As measured, GaTe (P63/mmc) has a = 4.06, c = 16.96 Å (GaS type). As measured, GaTe (monoclinic, C2/m) has a density of 5.44 g/cm³. At the PBE+D3(BJ) level, beta-GaTe shows a lattice parameter a of 4.073 angstrom, a c lattice constant of 16.66 angstrom, a crystal density of 5.475 g/cm³, a mean nearest-neighbour distance of 2.563 angstrom and an average layer-to-layer distance of 8.332 angstrom.
According to HSEsol, a (11-20)-oriented surface of MgZnNF [P-6m2] (7.0 Å slab) has a theoretical minimum direct band gap of 2.672 eV.
At the r2SCAN+D3(BJ) level, the I<sub>Se</sub> defect (site 3 of 3) in ordered TaS<sub>0.5</sub>Se<sub>1.5</sub> [P3m1] (on 1 of 12 sublattice sites) shows an energy of substitution of 0.01 eV.
At the HSE06@PBE level, a (11-20)-oriented surface of ordered Sr<sub>0.5</sub>Ca<sub>0.5</sub>Br<sub>2</sub> [R-3m] (10.4 Å slab) shows an EA of 1.97 eV.
According to r²SCAN, the neutral In<sub>Sb</sub> defect in ordered In<sub>0.5</sub>Al<sub>0.5</sub>P<sub>0.5</sub>Sb<sub>0.5</sub> [Pmm2] (32-atom supercell) has an average outward displacement of the defect's nearest neighbors of -0.027 angstrom and a displacement d<sub>max</sub> of the most displaced host atom of 0.411 angstrom.
At the GGA-PBEsol level, the neutral As<sub>P</sub> defect in ordered AlP<sub>0.5</sub>As<sub>0.5</sub> [Pmn2<sub>1</sub>] (32-atom supercell) shows an average outward displacement of the defect's nearest neighbors of 0.061 angstrom and a displacement d<sub>max</sub> of the most displaced host atom of 0.062 angstrom.
Measurements on MgSiO3 (enstatite, Pbca) find a band gap of 8.8 eV (300 K, normal-incidence specular reflectance). At the GGA-PBE level, MgSiO<sub>3</sub> [R32] shows a theoretical largest eigenvalue gap in the neighborhood of the Fermi level of 4.848 eV and a theoretical HOMO-LUMO gap of 4.848 eV.
According to SevenNet-l3i5+D3(BJ) (machine-learned potential), Ba5Ta2Nb2O15 [P-3m1] has a formation energy from the elements of -3.01 eV per atom.
At the rev-vdW-DF2 level, a (11-20)-oriented surface of AlBNP [P3m1] (9.5 Å slab) shows an EA of 3.66 eV.
Experimentally, LiNbO3 (R3c) has a formation enthalpy of -1338 kJ/mol, or -2.774 eV/atom. At the GGA-PBEsol level, ilmenite-type LiNbO<sub>3</sub> shows a formation energy from the elements of -2.69 eV per atom.
At the r²SCAN level, the (001) surface of FeB-type TiSi [Pnma] (5.0 Å film) shows a surface energy of 2.53 J m⁻².
According to r²SCAN, the S<sub>Cl</sub> defect in ordered AcOBr<sub>0.5</sub>Cl<sub>0.5</sub> [P4mm] (on 1 of 4 sublattice sites) has a total spin moment per cell of 1 Bohr magnetons.
According to HSE06@PBE, Cs2HfS3 [P21/m] has a theoretical VBM–CBM gap of 2.53 eV.
According to optB86b-vdW, an atomically thin sheet of ordered In<sub>0.5</sub>Ga<sub>0.5</sub>S has a VBM depth below vacuum of 6.47 eV.
At the PET-OMat-S (machine-learned potential) level, the (11-20) surface of Ga4P2AsSb [R3m] (6.1 Å film) shows a surface energy of 0.55 J m⁻².
According to DFT-LDA, a sheet of GaSbTe3 has a DOS near E<sub>F</sub> (about ±0.4 eV) of 0.309 states/eV per atom.